First-principles data

cubic ScAl (space group Pm-3m, cubic), vacancy-mediated Hf diffusion, on Sc's site, paired with a vacancy of Sc
functional: optB86b-vdW on r2SCAN geometries
remark: the same calculation in r2SCAN missed its lab check; the whole cell distorts, so it may depend on the cell's size
extrinsic diffusion activation energy (fixed vacancy concentration): 1.63 eV

Ni3Si (space group Pm-3m), Rh migration by the vacancy mechanism, on Ni's site, paired with a vacancy of Ni
functional: PBEsol on r2SCAN geometries
remark: the same calculation in r2SCAN missed its lab check; an upper bound
extrinsic diffusion activation energy (fixed vacancy concentration): 1.12 eV